With DFT (r2SCAN), we obtain for ordered In0.5Al0.5P (P-4m2) a static εr of 10.9.
With DFT (r2SCAN), we obtain for Mg2Zn5S7 (R3m) (remark: without LO-TO splitting) a highest optical phonon frequency at Γ of 412 1/cm.